DFT results

## HfZrTa2Si2 [Cm]
rMS-RPBEl results
calculated band gap: 0.0 eV

## SrBi<sub>2</sub>S<sub>6</sub> [P-31m, #162], +1% uniaxial strain along [1-100]
GGA-PBEsol results
calculated band gap: 0.0 eV

## SrPb<sub>2</sub>O<sub>2</sub>I<sub>2</sub> [C2/m, #12], +3% biaxial strain in the (001) plane, other dimensions held
DD-r2SCANH+SOC results
calculated band gap: 3.9 eV

## In<sub>3</sub>Ga<sub>2</sub>AlN<sub>6</sub> [P3m1, #156]
HSE results
calculated band gap: 1.3 eV

## TaMoPt2 [Pmmm]
HSE results
calculated band gap: 0.0 eV

## ordered Si<sub>0.75</sub>Ge<sub>0.25</sub>S<sub>2</sub> [I-42m, #121]
HSE06+D3(BJ) results
calculated band gap: 2.4 eV

## CaPbTe<sub>2</sub> [P4/mmm, #123], on the lattice of CaSnTe2
DFT-LDA results
calculated band gap: 0.9 eV

## Y2ZrZn3 [C2/m]
DFT-LDA results
calculated band gap: 0.0 eV

## CsKNaH<sub>2</sub>F [I4mm, #107]
M06-2X results
calculated band gap: 4.6 eV

## Au<sub>4</sub>SnSiBi<sub>4</sub> [Pm, #6], +1.5% biaxial strain in the (001) plane, other dimensions held
DFT-LDA results
calculated band gap: 0.0 eV

## normal spinel magnesium aluminate, -0.8% uniaxial strain along [110]
HSE results
calculated band gap: 7.2 eV

## HgZnTe2 [I-42d], at 4.5 GPa
HSE results
calculated band gap: 1.3 eV